First-principles data

Task: estimate the HSE06 on r2SCAN geometries result for the metal atom (of those within 4 Å) whose 1s level changes most at interstitial H (charge +1) in a-InGaO (In:Ga = 3:1) (remark: such values missed their lab check; a learned potential made the glass; some sites aren't minima in HSE06; some sites include a lasting rearrangement of the glass).
Answer: mean absolute ⁷¹Ga NQCC (C_Q) across 8 sites where that atom is Ga 19.2 MHz, minimum magnitude of C_Q(⁷¹Ga) over 8 such Ga sites 13.2 MHz, maximum magnitude of C_Q(⁷¹Ga) over 8 such Ga sites 27.0 MHz, 1σ spread in the absolute ⁷¹Ga quadrupole coupling constant C_Q across 8 sites where the atom is Ga 4.7 MHz, mean ⁷¹Ga NQCC magnitude C_Q, averaged over the 4 sites bonded to 4 O 21.6 MHz and mean ⁷¹Ga NQCC magnitude C_Q, averaged over the 3 sites bonded to 5 O 16.8 MHz

Task: estimate the r²SCAN result for the nearest metal to an H on metal at an O vacancy holding two H (charge +2) in amorphous Ga-Zn oxide (Ga:Zn = 1:5) (remark: such values missed their lab check; a learned potential made the glass; some sites include a lasting rearrangement of the glass).
Answer: mean absolute ⁷¹Ga NQCC (C_Q) across 4 sites where that atom is Ga 9.9 MHz, minimum magnitude of C_Q(⁷¹Ga) over 4 such Ga sites 7.3 MHz, maximum magnitude of C_Q(⁷¹Ga) over 4 such Ga sites 13.5 MHz and 1σ spread in the absolute ⁷¹Ga quadrupole coupling constant C_Q across 4 sites where the atom is Ga 2.9 MHz